First-principles data

gaseous ZrHF (name: fluorohydridozirconium) was studied in PBE0-D3(BJ)//ωB97X-D3(BJ) (remark: the singlet is spin-contaminated, so the true gap is probably about twice this), where its ΔE<sub>elec</sub>(singlet − triplet) equals 0.18 eV.
the conversion of adsorbed CH<sub>3</sub>C(C)CHC(C)CH<sub>2</sub> and adsorbed oxygen into adsorbed CH<sub>3</sub>C(C)CHC(C)CH and adsorbed OH on Ru(0001) was studied in harmonic transition-state theory on RPBE//rev-vdW-DF2, where its log10 of the forward rate constant in s⁻¹ at 200 °C, per site at unit coverages equals -5.1, its log10 of the forward rate constant in s⁻¹ at 300 °C, per site at unit coverages equals -1.9, its log10 of the forward rate constant in s⁻¹ at 400 °C, per site at unit coverages equals 0.4 and its log10 of the backward rate constant in site⁻¹ s⁻¹ at 300 °C and unit coverages equals 5.8.
Within rev-vdW-DF2//r2SCAN+rVV10, a neutral Te atom on Si's site in Cl-covered Si(001)-2×1 (2.36 nm² cell) (remark: r2SCAN+rVV10 missed its lab check; includes a rearrangement of the surface) is found to have a segregation energy from layer 9 to the surface layer, negative if favorable of -1.27 eV and an energy of the atom in the third layer under a dimer row relative to the ninth layer of -0.23 eV.
the helium–mercury neutral-atom pair in isolation (lowest-energy state found, with respect to the isolated atoms) was studied in scalar-relativistic Hartree-Fock (remark: not checked against measurements), where its interaction energy at a separation of 1.4 Å equals 6.259 eV, its interaction energy at a separation of 1.5 Å equals 4.574 eV, its interaction energy at a separation of 1.6 Å equals 3.393 eV, its interaction energy at a separation of 1.8 Å equals 1.926 eV, its interaction energy at a separation of 2 Å equals 1.119 eV and its interaction energy at a separation of 2.2 Å equals 0.656 eV.
Within transition-state theory on rev-vdW-DF2//r2SCAN+rVV10, the reaction [C6H5N]H* + ZnEt2 → [C6H5N]ZnEt* + C2H6 (ZnEt2 = diethylzinc) at a full inhibitor layer of aniline (bound by aniline → C6H6N* + ½ H2; 2.6 per nm²) on bare Mo(110) slab (1.54 nm² surface unit cell, gas-phase pressure of 10 Pa) (remark: not checked against measurements; its electronic state is in doubt; with estimated vibrations) is found to have a log10(net TOF / s⁻¹) at 150 °C, without competing reactions of -10.7, a log10(net TOF / s⁻¹) at 250 °C, without competing reactions of -8.6 and a log10(net TOF / s⁻¹) at 350 °C, without competing reactions of -7.2.
An ordered monolayer of the aminosilane C6H17NSi (O-H* + R-SiMe2(NMe2) → O-SiMe2R* + HNMe2, R = ethyl) on α-quartz SiO2(0001) with 9.7 geminal silanols per nm² (1.95 molecules per nm², 2 per cell) was studied in optB88-vdW on rev-vdW-DF2 geometries (remark: this kind of calculation missed its lab check; such changes were mostly too negative), where its work function change upon coating (vacuum level shift, no band bending) equals -0.97 eV.
Ni on W's site in 2H-WSe2 (P63/mmc) was studied in G₀W₀@r2SCAN + r2SCAN+rVV10 relaxation energies (remark: less sure for a partly filled d or f shell; not converged with the cell's size; not checked against measurements), where its trap level E<sub>t</sub> − E<sub>v</sub> (0/1+) equals 0.16 eV and its trap level E<sub>t</sub> − E<sub>v</sub> (1−/0) equals 0.64 eV.
Within r2SCAN meta-GGA, Cl on Si's site in diamond cubic Si (Fd-3m) (in its lowest form at each charge) is found to have a minimum principal component of the elastic dipole tensor for q = 0 (positive = expansive) of 5.5 eV, an intermediate eigenvalue of the elastic dipole tensor in charge state 0 (positive for lattice expansion) of 5.9 eV and an elastic dipole tensor, max. principal value (q = 0, > 0 for expansion) of 10.0 eV.
Within r2SCAN+rVV10, an O atom (in C5O5W; bonded to C; one of 4 alike) of reacted W(CO)6 (split into C5O5W (on Al and Ni) and CO (on Ni)) on NiAl(110) (clean surface) (adsorbed at a surface density of 1.08 × 10¹⁴ per cm²) (remark: other products may be lower) is found to have a length of the O–C bond of 1.15 Å and a vertical position with respect to the top non-H surface atom prior to adsorption of 3.1 Å.
Within HSE06 on r2SCAN geometries, a Zn atom (bonded to 4 O; 3.47 Å from the defect) at an O vacancy holding one H (charge +1; as H on metal; the missing O was bonded to 1 In and 3 Zn; nearest metals Zn at 1.7 Å, In at 2.1 Å, Zn at 2.2 Å, Zn at 2.5 Å and Zn at 3.1 Å) in amorphous InZnO_x (In/Zn = 1/3) (remark: such values missed their lab check; a learned potential made the glass) is found to have a ⁶⁷Zn quadrupole coupling constant (C_Q) of -18.6 MHz.
Within harmonic transition-state theory on optB88-vdW//rev-vdW-DF2, the reaction CCH2CHC* → CCHCHC* + H* on Ir(211) (remark: the same calculation in rev-vdW-DF2 missed its lab check on barriers) is found to have a log10 of the forward rate constant in s⁻¹ at 200 °C of 2.6, a log10 of the forward rate constant in s⁻¹ at 300 °C of 4.4, a log10 of the forward rate constant in s⁻¹ at 400 °C of 5.7 and a log10 of the backward rate constant in site⁻¹ s⁻¹ at 300 °C and unit coverages of 2.1.
Within RPBE//rev-vdW-DF2, the reaction H2* → 2 H* on Rh(111) precovered with 9.9 CO per nm² (1.01 nm² cell) (remark: not checked against measurements) is found to have a reaction energy at infinite separation of the adsorbed species of -0.62 eV.
Within r2SCAN+rVV10, antipolar orthorhombic Pbca ZrO<sub>2</sub> with a scandium cation fraction of 6.25% and a compensating oxygen-vacancy concentration of 1.56% of O sites (no applied stress, one SQS realization with cell contents Zr<sub>30</sub>Sc<sub>2</sub>O<sub>63</sub>) is found to have an average Bader charge of Sc of 2.11 e, an average Bader charge of Zr of 2.69 e and an average Bader charge of O of -1.35 e.
Within ωB97M-V//r2SCAN+rVV10 with a CCSD(T) cluster correction, the reaction H(g) + H* → H2(g) (abstraction by a radical) at a surface C atom on H-covered diamond(001)-2×1 (1.01 nm² cell) (remark: not checked against measurements) is found to have an adsorption energy prior to reaction, negative for binding of 0.04 eV, a reaction energy with both reactants and products at infinite separation of 0.10 eV, a reaction energy from separated reactants to adsorbed products, before desorption of 0.02 eV and a desorption energy of the gaseous product of 0.07 eV.
The reaction CoCp2 → Co(C5H5)* + C5H5* (CoCp2 = bis(cyclopentadienyl)cobalt) on bare Cu(111) slab (0.88 nm² surface unit cell, gas-phase pressure of 10 Pa) was studied in transition-state theory on optB88-vdW//r2SCAN+rVV10 (remark: r2SCAN+rVV10 missed its lab check on sticking probabilities; a higher saddle may lie on the way; an unconfirmed saddle; with estimated vibrations), where its log10 of the rate constant from the adsorbed state in s⁻¹ at 250 °C equals -2.8.
The Ti<sub>Si</sub> defect in TiSi (Pnma) was studied in RPBE + dilute-defect thermodynamics (remark: not checked against measurements; it's magnetic in only some functionals), where its effective defect formation energy in the stoichiometric compound at low temperature equals 3.17 eV.
Within B2GP-PLYP-D3(BJ)//ωB97X-D3(BJ), gaseous C2F5 (name: pentafluoroethyl radical) is found to have an adiabatic ionization potential of 9.29 eV and an adiabatic electron affinity (AEA) of 1.80 eV.
Within HSE06 hybrid DFT, polar orthorhombic ZrO<sub>2</sub> (space group Pca2_1) with 6.25% of the cations replaced by La and 3.12% of the anions replaced by H (no applied stress, one SQS realization with cell contents Zr<sub>30</sub>La<sub>2</sub>O<sub>62</sub>H<sub>2</sub>) (remark: not checked against measurements) is found to have a bulk modulus (Voigt–Reuss–Hill average) of 193 GPa and a shear modulus (Voigt–Reuss–Hill average) of 100 GPa.
Within RPBE on rescaled rev-vdW-DF2 geometries, O in place of one N atom 2.4 Å below the N-terminated ε-TaN(10-11) surface (remark: the same calculation in rev-vdW-DF2 missed its lab check on pure metals; metastable, as the impurity lies lower away from the site) is found to have a substitution energy (O taken from gaseous H2O minus H2, N returned to gaseous NH3 minus 3/2 H2) of 0.58 eV and an E<sub>segr</sub> from a like site at 4.8 Å depth to this site (negative if exothermic) of 0.01 eV.
Within HSE06 hybrid DFT, H_i in the interfacial region of GeO<sub>2</sub> on Ge(001) (depth of 1.7 Å in amorphous GeO<sub>2</sub> from interface 1, 1 O neighbor(s) in charge state +1, 1 H neighbor(s) in charge state -1) (remark: one site in one model; its rebonding leaves an atom further out short of a bond; the defect moves or rebonds away from this site; its depth differs with its charge; this method missed its lab check) is found to have an E<sub>t</sub> − E<sub>v</sub> (+1/-1), Ge of 0.45 eV, a distance of the (+1/-1) trap level below E<sub>C</sub> of Ge of 0.22 eV, a (+1/-1) charge transition level above the a-GeO<sub>2</sub> VBM of 3.95 eV and an energy from the +1/-1 transition level up to the amorphous GeO<sub>2</sub> CBM of 1.24 eV.
Within a mean-field microkinetic model on RPBE//rev-vdW-DF2 (worse than guessing on published processes), thermal ALD of RuSi on Ru/Si-terminated CsCl-type RuSi(110) from RuCp2, then Si2H6 (doses: 10 Pa for 2 s then 100 Pa for 10 s, with 5 s purges) (remark: this model missed its lab check; growth from the precursor alone may be false; the model has no sink for the precursor's carbon, so any that stays limits growth; no growth of RuSi; that may be false, as this functional puts deposition too far uphill) is found to have a net Ru growth per cycle at 100 °C of 0.00 atoms/nm², a net Si growth per cycle at 100 °C of 0.00 atoms/nm², a net Ru growth per cycle at 200 °C of 0.00 atoms/nm², a net Si growth per cycle at 200 °C of 0.00 atoms/nm², a net Ru growth per cycle at 300 °C of 0.00 atoms/nm² and a net Si growth per cycle at 300 °C of 0.00 atoms/nm².
The Mn<sub>Hf</sub> defect in m-HfO<sub>2</sub> (N↑ − N↓ equivalent to 4 μB at q = -1 and 5 μB at q = -2) was studied in HISS + one-dimensional multiphonon theory with HSE06 coupling (remark: such values missed their lab check badly, and real capture can be far faster), where its electron trapping cross-section at 300 K, direct multiphonon mechanism, trap charge -1 before capture equals 7.1e-22 cm².
Within ωB97M-V//ωB97X-D3(BJ), the gas-phase dissociation GaMe2(Me-amd)⁺ → GaMe(Me-amd) + CH3⁺ (Me-amd: N,N'-dimethylacetamidinato) (remark: not checked against measurements) is found to have an energy of dissociation at 0 K of 5.69 eV.
Within PBE0-D3(BJ)/SMD//B3LYP-D4 with no outer waters, the aqueous conversion of [B(C2O4)(OH)(H2O)] (tetrahedral, singlet, ligand bound by 2 carboxyl O) to [B(C2HO4)(OH)2] (trigonal planar, singlet, ligand bound by 1 carboxyl O, protonated at carboxyl O) (balanced by liquid water; ligand, in any protonation state: oxalate) (remark: not checked against measurements) is found to have a Gibbs energy change under standard-state conditions at 25 °C of 13.3 kJ/mol.
The W<sub>i</sub> defect in wurtzite GaN (N↑ − N↓ equivalent to 1 μB at q = +1 and 0 μB at q = 0) was studied in HISS (remark: the same atoms are lower as another defect; this method missed its lab check), where its trap level E<sub>t</sub> − E<sub>v</sub> (0/1+) equals 3.20 eV and its trap depth E<sub>c</sub> − E<sub>t</sub> (0/1+) equals 0.86 eV.
Within CCSD(T)//ωB97X-D3(BJ), the gas-phase dissociative electron attachment e⁻ + VCp → V⁻ + Cp (remark: not checked against measurements) is found to have a thermochemical threshold E<sub>th</sub>(0 K) of 3.35 eV.
the technetium–tungsten neutral-atom pair in isolation (lowest state found, head-on (180° c.m. scattering), c.m. energies) was studied in scalar-relativistic MP2 (remark: not checked against measurements; lacks spin-orbit coupling, which matters here), where its classical turning point at 100 eV equals 1.141 Å.
gaseous Hf(NEt2)3 (name: tris(diethylamido)hafnium) was studied in binary-encounter-Bethe (BEB) theory on Hartree-Fock orbitals with an ωB97M-V threshold (remark: not checked against measurements; Hartree-Fock's electronic state may differ from DFT's), where its total electron-impact ionization cross section at 50 eV equals 40.8 Å², its total electron-impact ionization cross section at 70 eV equals 43.3 Å², its total electron-impact ionization cross section at 100 eV equals 42.1 Å², its total electron-impact ionization cross section at 200 eV equals 33.4 Å², its total electron-impact ionization cross section at 500 eV equals 19.6 Å² and its total electron-impact ionization cross section at 1000 eV equals 11.9 Å².
the surface reaction SiCl(CH<sub>3</sub>)<sub>2</sub>_ads → Si(CH<sub>3</sub>)<sub>2</sub>_ads + Cl_ads on single-crystal Ni(111) was studied in RPBE//rev-vdW-DF2 (remark: not checked against measurements), where its reaction energy at infinite separation of the adsorbed species equals -0.29 eV.
Within harmonic transition-state theory on rev-vdW-DF2, the elementary step NH<sub>3</sub>(ads) + Cl(ads) → NH<sub>2</sub>(ads) + HCl(ads) on the Si-terminated (111) surface of NiSi<sub>2</sub> (remark: this method missed its lab check on barriers; a lower minimum lies just before the saddle) is found to have a log10 of the forward rate constant in s⁻¹ at 200 °C, per site at unit coverages of 4.3, a log10 of the forward rate constant in s⁻¹ at 300 °C, per site at unit coverages of 6.2 and a log10 of the forward rate constant in s⁻¹ at 400 °C, per site at unit coverages of 7.6.
The band of the rock of CH3 bonded to N (mixed with the antisymmetric N-C stretch of CH3 bonded to N; the 2nd highest in wavenumber of 3 such; 10 modes per cell) at the reacting site after the step N-H* + Hf(NMe2)4 → N-Hf(NMe2)3* + HNMe2 on β-phase Si<sub>3</sub>N<sub>4</sub> (0001) surface with areal densities of 6.0 NH<sub>2</sub>/nm² and 6.0 NH/nm² (1.5 nm² per periodic cell) was studied in DFT (PBEsol) (remark: not checked against measurements; the product may have lower forms), where its surface-normal component of the infrared intensity per cell equals 6.5 km/mol.
Within B3LYP-D4/C-PCM with no outer waters, aqueous [Al(C6H4O2)(H2O)4]⁺ (octahedral, singlet, ligand bound by 2 phenolic O; ligand, in any protonation state: catecholate) is found to have a r(O–H) for the most positive H of 0.972 Å, a zero-point energy of 497.1 kJ/mol and a ligancy of Al of 6.